First-principles data

Q: What does PW91 give for a neutral Ge-on-W antisite defect in W2Ge3 (space group I4/mmm, no. 139) (25-atom host supercell, Ge-rich regime) (remark: doubtful: it includes the strain energy of another functional's geometry)?
A: The defect formation energy is 2.53 eV.

Q: What does MACE-MPA-0 (machine-learned potential) give for a neutral S vacancy defect (5-fold site) in MgLa4OS6 (space group P63mc, no. 186) (24-atom supercell, referenced to the pure elements)?
A: The defect formation energy is 3.83 eV.

Task: estimate the DFT (PBE) result for a neutral Nb vacancy defect in NbTaCN (space group P3m1, no. 156) (36-atom supercell, referenced to the pure elements) (remark: doubtful: it includes the strain energy of another functional's geometry).
Answer: defect formation energy 3.89 eV

Q: What does LAK give for neutral interstitial Al in AlGa2P2As (space group P3m1, no. 156) (24-atom supercell, referenced to the pure elements) (remark: doubtful: it includes the strain energy of another functional's geometry)?
A: The defect formation energy is 5.26 eV.

Q: What does DFT (LDA) give for neutral interstitial Se in ZrHfS3Se (space group P3m1, no. 156) (24-atom supercell, referenced to the pure elements) (remark: doubtful: it includes the strain energy of another functional's geometry)?
A: The defect formation energy is 1.47 eV.

Q: What does DFT (PBEsol) give for a neutral Te-on-Se antisite in a sheet of HfSeTe (36-atom cell, from the pure elements)?
A: The defect formation energy is 0.83 eV.

Q: What does PET-OMAD-S (machine-learned potential) give for a neutral W vacancy in TiW (space group P21/m) (32-atom cell, Ti-rich)?
A: The defect formation energy is 3.05 eV.

Task: estimate the DFT (PBEsol) result for neutral interstitial P in In3AlP4 (space group P-43m, no. 215) (32-atom supercell, referenced to the pure elements).
Answer: defect formation energy 2.84 eV

Q: What does DFT (PBE) give for a neutral Si vacancy defect (site 3 of 13) in GeSi13 (space group R3m, no. 160) (42-atom host supercell, Si-rich regime)?
A: The defect formation energy is 3.46 eV.

Q: What does DFT (r2SCAN) give for a neutral N vacancy defect in NbHfCN (space group R3m, no. 160) (28-atom supercell, referenced to the pure elements) (remark: doubtful)?
A: The defect formation energy is 2.56 eV.

Task: estimate the DFT (PBE) result for a neutral Zn vacancy in CdZnO2 (space group P-4m2) (32-atom cell, from the pure elements).
Answer: defect formation energy 5.33 eV

Q: What does MACE-MPA-0 (machine-learned potential) give for a neutral O vacancy (site 1 of 8) in Mg2GaAl3O8 (space group Cm) (28-atom cell, from the pure elements)?
A: The defect formation energy is 7.06 eV.

Q: What does MACE-MPA-0 (machine-learned potential) give for a neutral Zr vacancy defect in Zr3O (space group P6322, no. 182) (24-atom host supercell, Zr-rich regime)?
A: The defect formation energy is 2.41 eV.

Task: estimate the DFT (PBEsol) result for a neutral Si-on-Ni antisite in CoNiSi4 (space group P4/mmm) (24-atom cell, from the pure elements).
Answer: defect formation energy 3.05 eV

Task: estimate the MACE-MPA-0 (machine-learned potential) result for a neutral Al-on-In antisite (site 3 of 4) in ScIn4AlN6 (space group Cm) (36-atom cell, from the pure elements).
Answer: defect formation energy -2.61 eV

Task: estimate the DFT (PBE) result for a neutral Pt-on-Y antisite defect in AuCu3-type Pt3Y (32-atom host supercell, Pt-rich regime) (remark: doubtful: it includes the strain energy of another functional's geometry).
Answer: defect formation energy 0.50 eV

Task: estimate the PET-OMat-S (machine-learned potential) result for a neutral Co-on-Sn antisite defect in SnCoRu2 (space group Fm-3m, no. 225) (32-atom supercell, referenced to the pure elements).
Answer: defect formation energy 1.42 eV

Q: What does DFT (PBEsol) give for a neutral H vacancy defect in TiZrH2 (space group Pmmm, no. 47) (32-atom supercell, referenced to the pure elements)?
A: The defect formation energy is 1.23 eV.

Q: What does r2SCAN+D3(BJ) give for a neutral S vacancy (next to 3 Cd and 1 Zn) in MgCd2ZnS4 (space group P3m1) (32-atom cell, from the pure elements)?
A: The defect formation energy is 3.02 eV.

Q: What does DFT (PBEsol) give for a neutral O vacancy defect (4-fold site) in LiBO2 (space group P21/c, no. 14) (32-atom supercell, referenced to the pure elements)?
A: The defect formation energy is 6.59 eV.

Q: What does DFT (PBEsol) give for a neutral Ge vacancy defect (site 4 of 4) in GeSi3 (space group P3m1, no. 156) (48-atom host supercell, Si-rich regime)?
A: The defect formation energy is 3.19 eV.

Q: What does DFT (PBEsol) give for a neutral Ga-on-Al antisite defect (site 1 of 2) in GaAlN2 (space group P3m1, no. 156) (32-atom supercell, referenced to the pure elements)?
A: The defect formation energy is 1.78 eV.

Task: estimate the DFT (LDA) result for neutral interstitial O in Ag5O6I (space group R-3c, no. 167) (24-atom supercell, referenced to the pure elements) (remark: doubtful: it includes the strain energy of another functional's geometry).
Answer: defect formation energy 0.43 eV

Q: What does DFT (r2SCAN) give for a neutral Sc vacancy in Sc3AlIn2N6 (space group P31m) (36-atom cell, from the pure elements)?
A: The defect formation energy is 10.39 eV.